Simulation summary

* planar-constrained hexagonal h-AlN doped with Ge on 18.8% of cation sites and charge-balanced by 6.25% cation vacancies, fully relaxed, single Al36Ge9N48 SQS: LDA (remark: not checked against measurements) energy referenced to the wurtzite polymorph 188.2 meV per formula unit
* Sb-doped layered hexagonal GaN (8.33% of cation sites, layers held flat), fully relaxed, single Ga44Sb4N48 SQS: GGA-PBEsol (remark: not checked against measurements) energy referenced to the wurtzite polymorph 447.0 meV per formula unit
* Lu-doped layered hexagonal Al0.83Sc0.17N (12.5% of cation sites, layers held flat), fully relaxed, single Al34Sc8Lu6N48 SQS: r²SCAN (remark: not checked against measurements) energy referenced to the wurtzite polymorph 133.9 meV per formula unit
* layered hexagonal GaN co-doped with 33.3 cat% Mg and 16.7 cat% Ta, held flat, fully relaxed, single Ga24Mg16Ta8N48 SQS: LDA (remark: not checked against measurements) energy referenced to the wurtzite polymorph 92.8 meV per formula unit
* zinc blende GaN with Mg on 12.5% of the cation sites and Zr on 12.5% of the cation sites, stress-free, one quasi-random Ga36Mg6Zr6N48 cell: HSE06 on r2SCAN+rVV10 geometries (remark: not checked against measurements) energy referenced to the wurtzite polymorph 24.5 meV per formula unit
* zinc blende Al0.75Sc0.25N with Lu on 8.33% of the cation sites, stress-free, one quasi-random Al32Sc12Lu4N48 cell: r2SCAN+rVV10 (remark: not checked against measurements) energy referenced to the wurtzite polymorph 118.7 meV per formula unit
* rock salt GaN with Mg on 16.7% of the cation sites and Ti on 16.7% of the cation sites, stress-free, one quasi-random Ga32Mg8Ti8N48 cell: r²SCAN (remark: the same calculation in r2SCAN+rVV10 missed its lab check) energy referenced to the wurtzite polymorph 490.1 meV per formula unit
* zinc blende GaN with Ca on 4.17% of the cation sites and Nb on 2.08% of the cation sites, stress-free, one quasi-random Ga45Ca2NbN48 cell: HSE06 on r2SCAN+rVV10 geometries (remark: not checked against measurements) energy referenced to the wurtzite polymorph 36.1 meV per formula unit
* Mg/O co-doped AlN (4.17% Mg on metal sites, 4.17% O on anion sites) constrained to the flat-layered hexagonal geometry, fully relaxed, single Al46Mg2N46O2 SQS: HSE06 on r2SCAN+rVV10 geometries (remark: not checked against measurements) energy referenced to the wurtzite polymorph 193.0 meV per formula unit
* planar-constrained hexagonal h-AlN doped with Zr on 6.25% of cation sites and charge-balanced by 2.08% cation vacancies, fully relaxed, single Al44Zr3N48 SQS: LDA (remark: not checked against measurements) energy referenced to the wurtzite polymorph 118.9 meV per formula unit
* layered hexagonal (held flat) Al0.67Sc0.33N with Zn on 4.17% of the cation sites and Ti on 4.17% of the cation sites, stress-free, one quasi-random Al28Sc16Ti2Zn2N48 cell: r²SCAN (remark: not checked against measurements) energy referenced to the wurtzite polymorph 62.2 meV per formula unit
* zinc-blende phase of GaN in which magnesium substitution for 12.5% of the cations is compensated by vacancies on 4.17% of the nitrogen sublattice, fully relaxed, single Ga42Mg6N46 SQS: GGA-PBEsol (remark: not checked against measurements) energy referenced to the wurtzite polymorph 27.8 meV per formula unit
* rock salt GaN with Zn on 12.5% of the cation sites and Zr on 12.5% of the cation sites, stress-free, one quasi-random Ga36Zn6Zr6N48 cell: r²SCAN (remark: the same calculation in r2SCAN+rVV10 missed its lab check) energy referenced to the wurtzite polymorph 648.0 meV per formula unit
* Y-doped layered hexagonal Ga0.75Sc0.25N (12.5% of cation sites, layers held flat), fully relaxed, single Ga30Sc12Y6N48 SQS: LDA (remark: not checked against measurements) energy referenced to the wurtzite polymorph 168.1 meV per formula unit
* cubic rocksalt (B1) AlN with calcium and tantalum substituting 8.33% and 4.17% of the cations, respectively, fully relaxed, single Al42Ca4Ta2N48 SQS: GGA-PBEsol (remark: the same calculation in r2SCAN+rVV10 missed its lab check) energy referenced to the wurtzite polymorph 220.3 meV per formula unit
* Ti/C co-doped Al0.67Sc0.33N (2.08% Ti on metal sites, 2.08% C on anion sites) constrained to the flat-layered hexagonal geometry, fully relaxed, single Al31Sc16TiCN47 SQS: r2SCAN+rVV10 (remark: not checked against measurements) energy referenced to the wurtzite polymorph 70.7 meV per formula unit